Computed values

Al2MnWO8 (Cmmm), point defect Mg(Al), 1 in 4 by DFT-PBEsol => ΔE<sub>sub</sub> 2.46 eV